First-principles data

| Formula | Symmetry | System | Theory | Computed energy band gap [eV] |
|---|---|---|---|---|
| LuCuAl | P-62m, no. 189 | (10-10) surface, 18.1 Å film | GGA-PBEsol | 0.0 |
| NaAgF<sub>2</sub> | R-3m, no. 166 | (010) surface, 9.8 Å film | HISS+SOC | 4.2 |
| Ti<sub>3</sub>TaSn<sub>2</sub> | P-3m1, no. 164 | (10-10) surface, 16.1 Å film | HSE | 0.0 |
| Sc<sub>2</sub>RhPd | P4/mmm, no. 123 | - | r²SCAN+SOC | 0.0 |
| Y<sub>2</sub>PdAs<sub>2</sub> | P6<sub>3</sub>mc, no. 186 | (11-20) surface, 6.4 Å film | HSE | 0.4 |
| Ta<sub>3</sub>WRu<sub>2</sub> | Imma, no. 74 | (001) surface, 20.1 Å film | HISS | 0.0 |
| Pd<sub>3</sub>PtP<sub>2</sub>Te<sub>6</sub> | P-3m1, no. 164 | - | HSE12 | 0.0 |
| VSnSe<sub>4</sub> | C2/m, no. 12 | - | r²SCAN | 0.0 |